Simulation summary

crystal; space group; method; result
cubic GeSi₇; #215; r2SCAN meta-GGA; "mean Bader atomic volume of germanium 23.1 Å3; mean Bader atomic volume of silicon 20.1 Å3"
monoclinic RbMn(SO₄)₂; #12; r2SCAN+U; "mean Bader atomic volume of rubidium 26.6 Å3; mean Bader atomic volume of manganese 7.9 Å3; mean Bader atomic volume of sulfur 3.6 Å3; mean Bader atomic volume of oxygen 15.7 Å3"
rhombohedral La₈As₃Se₄S; #166; r2SCAN+rVV10; "mean Bader atomic volume of lanthanum 23.2 Å3; mean Bader atomic volume of arsenic 34.2 Å3; mean Bader atomic volume of selenium 33.6 Å3; mean Bader atomic volume of sulfur 29.6 Å3"
tetragonal Ti₂Pd₉Pt; #123; r2SCAN meta-GGA; "mean Bader atomic volume of titanium 9.5 Å3; mean Bader atomic volume of palladium 15.8 Å3; mean Bader atomic volume of platinum 17.6 Å3"
monoclinic PoAt₂Br₆; #15; r2SCAN+rVV10; "mean Bader atomic volume of polonium 22.3 Å3; mean Bader atomic volume of astatine 45.2 Å3; mean Bader atomic volume of bromine 38.8 Å3"
C10H10Cl2N2O; P-1; r2SCAN+rVV10; "mean Bader atomic volume of carbon 9.4 Å3; mean Bader atomic volume of hydrogen 6.2 Å3; mean Bader atomic volume of oxygen 17.4 Å3; mean Bader atomic volume of nitrogen 14.0 Å3; mean Bader atomic volume of chlorine 30.8 Å3"
triclinic C₁₂H₁₂ClCuN₄O₄S₄; #2; r2SCAN+rVV10; "mean Bader atomic volume of copper 12.8 Å3; mean Bader atomic volume of carbon 9.7 Å3; mean Bader atomic volume of oxygen 16.9 Å3; mean Bader atomic volume of nitrogen 19.0 Å3; mean Bader atomic volume of hydrogen 5.9 Å3; mean Bader atomic volume of sulfur 23.3 Å3"
Mo3N2Cl11; Pca21; r2SCAN+U+rVV10; "mean Bader atomic volume of molybdenum 11.2 Å3; mean Bader atomic volume of nitrogen 15.0 Å3; mean Bader atomic volume of chlorine 30.9 Å3"
tetragonal CuAu₄Zn₃; #139; r2SCAN meta-GGA; "mean Bader atomic volume of copper 11.3 Å3; mean Bader atomic volume of gold 19.5 Å3; mean Bader atomic volume of zinc 11.1 Å3"
triclinic C₁₃H₅Cl₄N₂S; #2; r2SCAN+rVV10; "mean Bader atomic volume of carbon 9.2 Å3; mean Bader atomic volume of hydrogen 6.8 Å3; mean Bader atomic volume of nitrogen 15.2 Å3; mean Bader atomic volume of sulfur 22.9 Å3; mean Bader atomic volume of chlorine 28.7 Å3"
orthorhombic AgZn₃; #25; r2SCAN meta-GGA; "mean Bader atomic volume of silver 17.5 Å3; mean Bader atomic volume of zinc 14.0 Å3"
orthorhombic W₂MoNiB₃; #63; r2SCAN meta-GGA; "mean Bader atomic volume of tungsten 12.9 Å3; mean Bader atomic volume of molybdenum 12.0 Å3; mean Bader atomic volume of nickel 9.9 Å3; mean Bader atomic volume of boron 8.0 Å3"
tetragonal Hf₂TiNbN; #123; r2SCAN meta-GGA; "mean Bader atomic volume of hafnium 16.5 Å3; mean Bader atomic volume of titanium 12.4 Å3; mean Bader atomic volume of niobium 25.6 Å3; mean Bader atomic volume of nitrogen 11.5 Å3"
monoclinic Ni₃Pt₄Zn₂; #12; r2SCAN meta-GGA; "mean Bader atomic volume of nickel 10.6 Å3; mean Bader atomic volume of platinum 17.1 Å3; mean Bader atomic volume of zinc 10.0 Å3"
orthorhombic CuCoZrS₄; #74; r2SCAN meta-GGA; "mean Bader atomic volume of copper 13.8 Å3; mean Bader atomic volume of cobalt 9.8 Å3; mean Bader atomic volume of zirconium 12.1 Å3; mean Bader atomic volume of sulfur 22.3 Å3"
orthorhombic SrSbAs; #35; r2SCAN+rVV10; "mean Bader atomic volume of strontium 19.7 Å3; mean Bader atomic volume of antimony 35.5 Å3; mean Bader atomic volume of arsenic 31.1 Å3"